First-principles data

BaMnNiSbAs in #20 by LDA → magnetic moment 0.6 μB/atom
VSe2 (vanadium(IV) selenide) in #61 by GGA-PBEsol → magnetic moment 0.4 μB/atom
MnAlF5 in #71, +2.4% biaxial strain in the (100) plane by WC → magnetic moment 0.7 μB/atom
V4Se3S5 in #8 by rVV10 → magnetic moment 0.2 μB/atom